Calculated properties

Within r²SCAN, the Ti-Mo compound Ti3Mo (Fm-3m) (remark: doubtful: the cell and its end members may not have kept one structure) is found to have an energy of mixing from Mo and Ti in the Im-3m structure of -124.4 meV/atom.
Within GGA-PBEsol, a (10-10)-oriented surface of titanium nickel silicide TiNiSi (P-62m) (10.5 Å thick) is found to have a surface energy of 2.9 J/m².
Within SevenNet-l3i5 (machine-learned potential), the silver rhodium selenide AgRh5Se8 (F-43m) is found to have a shear modulus (Hill average) of 11.79 GPa, a Young's modulus (Hill average) of 34.03 GPa, an elastic constant C11 of 111.9 GPa, an elastic constant C12 of 92.35 GPa, an elastic constant C44 of 13.36 GPa and a Poisson's ratio (Hill average) of 0.443.
A neutral antimony vacancy defect (VSb) (site 3 of 3) in InGa5As3Sb3 (Pmm2) (24 atoms per supercell) was studied in r²SCAN+D3(BJ)-ATM (remark: doubtful), where its net spin moment of the cell equals 0.469 μB and its largest spin moment on one atom equals 0.057 μB.
Within GGA-PBEsol, substitutional tin on the niobium site (SnNb) (site 2 of 2) in MgGeNb2O8 (Cm) (1 of 8 replaced) is found to have a net spin moment of the cell of 0.998 μB.
A neutral hydrogen interstitial defect (H(i)) in Ta-Mo compound TaMo15 (Pm-3m) (32 atoms per supercell) was studied in GGA-PBEsol, where its density of states within about 0.4 eV of the Fermi level equals 0.613 states/eV per atom.
Substitutional indium on the chromium site (InCr) in B1 CrN (1 of 16 replaced) was studied in r²SCAN (remark: not the ground state; doubtful), where its net spin moment of the cell equals 42.64 μB.
Hf substituting for V (12-fold site) in V5Se4 (I4/m) (1 in 15) was studied in HSE (remark: doubtful: a missing or small moment may come from starting with too little spin, or none), where its density of states within about 0.4 eV of the Fermi level equals 0.413 states/eV per atom.
A (1 1 0)-oriented surface of Fe-Pd compound Fe4Pd5 (I4/mmm) (11.3 Å thick) was studied in GGA-PBEsol, where its surface energy equals 2.4 J/m².
Within HSE, substitutional nickel on the lead site (NiPb) in altaite (PbTe) (1 of 16 replaced) is found to have a substitution energy of 1.1 eV.
A neutral chlorine vacancy defect (VCl) (4-fold site) in cesium silver chloride Cs2AgCl7 (C2/m) (30 atoms per supercell) was studied in r²SCAN, where its net spin moment of the cell equals 1 μB and its largest spin moment on one atom equals 0.154 μB.
Substitutional antimony on the tin site (SbSn) in strontium magnesium tin silicide SrMg2SnSi (I4mm) (1 of 5 replaced) was studied in GGA-PBEsol, where its substitution energy equals -0.2 eV.
Within HSE12, an isolated sheet of tin platinum sulfide Sn2PtS6 is found to have an electron affinity of 4.3 eV.
Within HSE, a (0 0 1)-oriented surface of Ag-Al compound Ag2Al (C2/c) (6.9 Å thick) (remark: doubtful) is found to have a density of states within about 0.2 eV of the Fermi level of 0.442 states/eV per atom.
Within r²SCAN+rVV10, substitutional bismuth on the molybdenum site (BiMo) in molybdenum rhenium tin sulfide MoReSn2S8 (P-6m2) (1 of 4 replaced) (remark: doubtful: the cells may differ in a second way, such as a distortion that only some of them made, so their differences needn't come from the stated change) is found to have a density of states within about 0.4 eV of the Fermi level of 0.209 states/eV per atom.
Within GGA-PBEsol, a (10-10)-oriented surface of Cr-Rh compound CrRh2 (P-62m) (12.2 Å thick) is found to have a work function of 4.9 eV.
Within r²SCAN, the Sc-Ni-Cu compound Sc4NiCu3 (P4/mmm) is found to have a lattice constant a of 3.198 Å and a lattice constant c of 12.98 Å.
Substitutional tellurium on the antimony site (TeSb) (site 5 of 7) in indium gallium antimonide In2Ga5Sb7 (P1) (1 of 14 replaced) was studied in HSE (remark: doubtful), where its substitution energy equals 0.5 eV.
Within SevenNet-l3i5 (machine-learned potential), the Pt-Au-Zn compound Pt4AuZn3 (Fmmm) is found to have a volume of 15 Å³ per atom.
Within r²SCAN+SOC, PtCu5 (P4/mmm) is found to have a volume of 12 Å³ per atom.
Within r²SCAN, a (11-20)-oriented surface of vanadium sulfide V2S3 (R-3c) (11.2 Å thick) (remark: doubtful: the cells may be in different spin or electronic states, so their differences needn't come from the stated change) is found to have a density of states within about 0.2 eV of the Fermi level of 0.439 states/eV per atom.
Within r²SCAN, a neutral O vacancy in Sc3AuO (I4/mcm) (30-atom cell) is found to have a density of states within about 0.4 eV of the Fermi level of 0.421 states/eV per atom.
La2Sc4Ge3O2 (I4/mmm) was studied in LDA, where its density of states within about 0.4 eV of the Fermi level equals 0.569 states/eV per atom.
Substitutional gold on the iron site (AuFe) in iron aluminum silicide Fe2Al3Si (Fd-3m) (1 of 8 replaced) was studied in r²SCAN (remark: doubtful: the cells may be in different spin or electronic states, so their differences needn't come from the stated change), where its lattice constant a equals 10.82 Å, its mean distance from the doped site to its 12 nearest neighbours equals 2.688 Å and its change in volume per atom equals 4.388 %.
Within SevenNet-l3i5 (machine-learned potential), a (0 0 1)-oriented surface of Mo-Ir compound MoIr2 (I4_1/amd) (11.5 Å thick) is found to have a surface energy of 3.1 J/m².
Within LDA, a neutral Pd vacancy (8-fold site) in Pd8AuSn6 (R-3) (30-atom cell) is found to have a density of states within about 0.4 eV of the Fermi level of 0.408 states/eV per atom.
Within HSE, neutral silver on the magnesium site (AgMg) in Mg-Ag-Zn compound MgAg5Zn2 (I4/mcm) (32-atom host supercell, chemical potentials taken from the elemental phases) (remark: doubtful: it includes the strain energy of another functional's geometry) is found to have a formation energy of 0.5 eV.
La6Cu3Zn10In2Ga9 (P1) (middle one of the dopant pairs) was studied in HSE (remark: doubtful: the average over energy may be far from the value at the Fermi level itself, and can even change the other way), where its density of states within about 0.4 eV of the Fermi level equals 0.305 states/eV per atom.
Within r²SCAN, a neutral Pd vacancy (10-fold site) in TiPd5Sb (P4/mmm) (28-atom cell) is found to have a mean outward shift of the defect site's first shell of neighbours of -0.042 Å and a largest shift of a host atom of 0.104 Å.
A sheet of WMoTe2SSe was studied in GGA-PBEsol (remark: doubtful), where its ionization potential equals 5.1 eV.
The (11-20) surface of NaCuBrI (P3m1) (6.5 Å film) was studied in GGA-PBEsol, where its surface energy equals 0.1 J/m².
Within HISS, a (1 1 0)-oriented surface of Sc-Ag compound ScAg8 (I4/mmm) (18.3 Å thick) is found to have a theoretical band gap of 0.0 eV.